Calculated properties

When the (001) surface of Y2GeAs [Cmcm] (film 7.9 angstroms in thickness) is calculated with DFT-LDA, the density of states within about 0.2 eV of the Fermi energy is 0.533 states/eV per atom.